AlInO3 (No. 194) / DFT-r2SCAN / net magnetization 0.00 μB per atom
HgAg2GeTe4 (No. 31) / r2SCAN+rVV10 / net magnetization 0.00 μB per atom
Al2YLuO6 (No. 73) / DFT-r2SCAN / net magnetization 0.00 μB per atom
Fe6Mn6Zn11O32 (No. 166) / r2SCAN+U / net magnetization 0.00 μB per atom
W3In2N6 (No. 182) / DFT-r2SCAN / net magnetization 0.00 μB per atom
VNa3Se4 (No. 121) / r2SCAN+rVV10 / net magnetization 0.00 μB per atom
Y7HfGeW7O32 (No. 1) / r2SCAN+U (remark: the magnetic order is undecided) / net magnetization 0.15 μB per atom
Ge3I4Br2 (No. 12) / r2SCAN+D4 / net magnetization 0.00 μB per atom
LiP3 (No. 11) / r2SCAN+rVV10 / net magnetization 0.00 μB per atom
Cr2Na2O7 (No. 2) / DFT-r2SCAN / net magnetization 0.00 μB per atom
ZrAs2 (No. 62) / DFT-r2SCAN / net magnetization 0.00 μB per atom
La2C3N6 (No. 167) / DFT-r2SCAN / net magnetization 0.00 μB per atom
Hf3MgC2N2 (No. 166) / DFT-r2SCAN / net magnetization 0.00 μB per atom
Mg6Se5S (No. 12) / DFT-HSE06 / net magnetization 0.00 μB per atom
Mo8OsMg23O48 (No. 1) / DFT-HSE06 / net magnetization 0.00 μB per atom
Cd2SbBr2 (P21/c) / r2SCAN+D4 / net magnetization 0.00 μB per atom